Computed values

compound	system	theory	remark	result
substitutional Zn on an Si site near the amorphous SiO$_{2}$/amorphous InGaZnO$_{4}$ interface	distance to interface 1 = 1.0 Å, in a-SiO$_{2}$, O coordination number 4	DFT-HSE06	one site in one model	net spin moment (charge state -1) 1 μB; length of the Zn atom's shortest bond, to O (charge state -1) 1.814 Å; intrinsic atomic orbital (IAO) charge of the Zn atom (charge state -1) 1.53 e; largest Hirshfeld spin of one atom, on O (charge state -1) 0.81 μB
C interstitial near the interface of SiO$_{2}$ on the (0001) and (000-1) faces of 4H-SiC, model 3	3.6 Å into the 4H-SiC from interface 2, the C face, (000-1), of 4H-SiC against SiO2, bonded to 1 C + 3 Si at charge +2, bonded to 1 C + 3 Si at charge -2	DFT-HSE06	one site in one model	net spin moment (charge state +1) 1 μB; length of the C atom's shortest bond, to C (charge state +1) 1.304 Å; intrinsic atomic orbital (IAO) charge of the C atom (charge state +1) -0.69 e; largest Hirshfeld spin of one atom, on C (charge state +1) 0.45 μB